Formula & Space group & Case & Theory & Remark & Result \\
\hline
tetragonal AuAg2Zn & P4/mmm & - & DFT-HSE06 & - & DOS near E_F (about ±0.2 eV) 0.291 states/eV per atom; average Fermi velocity 11.10 10⁵ m/s \\
orthorhombic K2PdO2 & Immm & - & DFT-r2SCAN & without LO-TO splitting & ω_max(Γ) 520 1/cm \\
L12 Ni3Al & - & ε_biax = +1.2% in the (110) plane & DFT-HSE06 & - & volume per atom 11.3 Å3/atom \\
tetragonal TiAuIn2 & P4/mmm & -1.2% [001] uniaxial strain & DFT-PBEsol & without LO-TO splitting & ω_max(Γ) 229 1/cm \\
B2 NiMn & Pm-3m & +4.5% uniaxial strain along [111], other dimensions held & DFT (LDA) & - & DOS near E_F (about ±0.2 eV) 0.735 states/eV per atom; average Fermi velocity 3.433 10⁵ m/s; spin polarization near the Fermi level -63.94 %; largest local spin magnetic moment μ_spin 3.637 μ_B; strain energy 22.69 meV/atom; σ (uniaxial, tension positive) 13.21 GPa \\
orthorhombic Y2ScInN4 & Cmmm & -2% [010] uniaxial strain & mBJ & - & theoretical min. direct gap 1.793 eV \\
monoclinic MgZn3Se2STe & Pm & - & DFT-PBEsol & - & volume per atom 23.8 Å3/atom \\
trigonal Mg3Cd2ZnS6 & P3m1 & - & DFT-PBEsol & - & compression modulus 61 GPa \\
tetragonal Ca3Mg2Al & P4/mmm & - & DFT-r2SCAN & - & DOS near E_F (about ±0.4 eV) 0.647 states/eV per atom \\
cubic TaCoSn & F-43m & same cell size and shape as VCoSn & DFT-r2SCAN & without LO-TO splitting & ω_max(Γ) 300 1/cm \\
trigonal ZrTa2Rh9 & P-3m1 & - & DFT-HSE06 & - & polycrystalline P-wave velocity 6.103 km/s; transverse acoustic velocity v_T in polycrystalline form 3.499 km/s; elastic-constant Debye temperature T_D 474.9 K \\
rhombohedral ordered Mo0.75W0.25Se3 & R-3 & - & DFT-PBEsol & - & transverse acoustic velocity v_T in polycrystalline form 3.042 km/s; elastic-constant Debye temperature T_D 361.3 K \\
monoclinic Cd3AsClI2 & Pm & - & HSE12s & - & volume per atom 36.1 Å3/atom \\
ScZrTi2Sb2 & I4mm & - & MACE-MPA-0 (machine-learned potential) & - & Hill shear modulus 45.52 GPa; polycrystalline Young's modulus (Hill) 119.0 GPa; C11 131.1 GPa; C12 81.30 GPa; C13 85.37 GPa; C33 164.7 GPa \\
Pd3FeAg2 & P4/mmm & - & BLYP & - & formation energy -0.08 eV/atom \\
tetragonal Zr3Au2Cd & P4/mmm & - & DFT-PBEsol & - & DOS near E_F (about ±0.2 eV) 0.918 states/eV per atom; unscreened plasma energy averaged over polarisation directions 6.014 eV; free-carrier plasma energy in the ab plane 6.601 eV; c-axis Drude plasma frequency 4.623 eV; orientation-averaged ρλ product 7.761 10⁻¹⁶ Ω m²; in-plane ρ_0 × λ (⊥ c) 6.406 10⁻¹⁶ Ω m² \\